hexagonal Cu3W4 [P6/mmm, No. 191] | PET-MAD-S 1.6 (machine-learned potential) | bulk elastic modulus: 226 GPa
hexagonal VMoSe4 [P-6m2, No. 187] | r²SCAN+rVV10 | lowest q = 0 optical phonon frequency ν_opt (minus sign if imaginary): 24.34 cm^-1